DFT (PBEsol) gives Te substituting for P (site 2 of 3) in La2Pd3AuP4 (C222) (1 in 12) a substitution energy E<sub>sub</sub> of 1.4 eV.
PET-OMat-S (machine-learned potential) predicts that a Ta<sub>W</sub> center in C14 Be<sub>2</sub>W (#194) (1 in 12) has a substitution energy E<sub>sub</sub> of 0.3 eV.